[HSE06] Pt3In4 [R-3m], neutral Pt interstitial, 28-atom cell, In-rich (remark: doubtful: it includes the strain energy of another functional's geometry): formation energy = 0.99 eV